Simulation summary

r2SCAN shifted to the HSE06 gap run on Ac2ClF5 (Immm) finished: long-wavelength index of refraction = 1.62, ε∞ = 2.61, refractive index n (λ = 589 nm) = 1.63, long-wavelength Δn = 0.037, birefringence value (Δn) at λ = 589 nm = 0.040, Abbe number (νd) = 69
r2SCAN+rVV10 shifted to the HSE06 gap run on potassium indium chloride K3InCl4 (Cmmm) finished: long-wavelength index of refraction = 1.72, ε∞ = 2.97, refractive index n (λ = 589 nm) = 1.77, long-wavelength Δn = 0.003, birefringence value (Δn) at λ = 589 nm = 0.002, Abbe number (νd) = 22
r2SCAN+rVV10 shifted to the HSE06 gap run on Al2Te2IBr (Cm) finished: long-wavelength index of refraction = 2.21, ε∞ = 4.88, refractive index n (λ = 589 nm) = 2.32, long-wavelength Δn = 0.094, birefringence value (Δn) at λ = 589 nm = 0.136, Abbe number (νd) = 15
r2SCAN shifted to the HSE06 gap run on cesium strontium vanadium oxide CsSrVO4 (P21/m) finished: long-wavelength index of refraction = 1.76, ε∞ = 3.09, refractive index n (λ = 589 nm) = 1.79, long-wavelength Δn = 0.057, birefringence value (Δn) at λ = 589 nm = 0.062, Abbe number (νd) = 36